Q: What does PET-OMAD-S+D3(BJ) (machine-learned potential) give for ZnNa2SiSe4 (I-4) (remark: doubtful: it relaxed to a cell whose proportions differ from the given one's by over 8%; without LO-TO splitting)?
A: The highest phonon wavenumber at q = 0 (without LO–TO splitting) is 430 cm^-1.